First-principles data

MnBiCa2O6 in P2_1/m / r²SCAN+U / Mn-site μ_spin magnitude (incl. SOC): 3.38 μB
Pt2NiFe in Pmmm / r2SCAN / Fe-site μ_spin magnitude (incl. SOC): 3.37 μB / Ni-site μ_spin magnitude (incl. SOC): 0.91 μB / Pt-site μ_spin magnitude (incl. SOC): 0.39 μB / total m_s (with SOC): 4.86 μB per formula unit
RbTl2UBr8 in P2/m / r²SCAN+rVV10 / U-site μ_spin magnitude (incl. SOC): 1.11 μB
RbAuInCl6 in C2 / r²SCAN+rVV10 / Au-site μ_spin magnitude (incl. SOC): 0.45 μB
Ni2USiC in Cmcm / r2SCAN / U-site μ_spin magnitude (incl. SOC): 1.30 μB
UCs4Br7 in C2/m / r²SCAN+U / U-site μ_spin magnitude (incl. SOC): 2.66 μB / total m_s (with SOC): 2.90 μB per formula unit
CrBi2Tl3S6 in C2/m / r²SCAN+rVV10 / Cr-site μ_spin magnitude (incl. SOC): 2.77 μB
PtCuSbO6 in C2/c / r²SCAN+U / Cu-site μ_spin magnitude (incl. SOC): 0.73 μB
BiMgNi2O6 in R3 / r²SCAN+U / Ni-site μ_spin magnitude (incl. SOC): 1.45 μB / total m_s (with SOC): 3.00 μB per formula unit
SrPdSbO6 in P312 / r2SCAN / Pd-site μ_spin magnitude (incl. SOC): 0.24 μB / total m_s (with SOC): 0.99 μB per formula unit
VNb2TaTe8 in R3m / r²SCAN+rVV10 / Ta-site μ_spin magnitude (incl. SOC): 0.40 μB / Nb-site μ_spin magnitude (incl. SOC): 0.51 μB / V-site μ_spin magnitude (incl. SOC): 1.35 μB / total m_s (with SOC): 3.18 μB per formula unit
MoTlLiCl6 in C2 / r²SCAN+U+rVV10 / Mo-site μ_spin magnitude (incl. SOC): 1.45 μB / total m_s (with SOC): 2.00 μB per formula unit
Au17Sc2 in R-3m / r2SCAN / Sc-site μ_spin magnitude (incl. SOC): 0.30 μB / total m_s (with SOC): 0.80 μB per formula unit
SnTiMn2 in P4/mmm / r2SCAN / Mn-site μ_spin magnitude (incl. SOC): 3.49 μB / Ti-site μ_spin magnitude (incl. SOC): 1.41 μB / total m_s (with SOC): 5.06 μB per formula unit
MnWYSi2 in I-4m2 / r2SCAN / W-site μ_spin magnitude (incl. SOC): 0.17 μB / Mn-site μ_spin magnitude (incl. SOC): 3.12 μB / total m_s (with SOC): 2.57 μB per formula unit
MnZrTe3 in P21/m / r²SCAN+rVV10 / Mn-site μ_spin magnitude (incl. SOC): 4.34 μB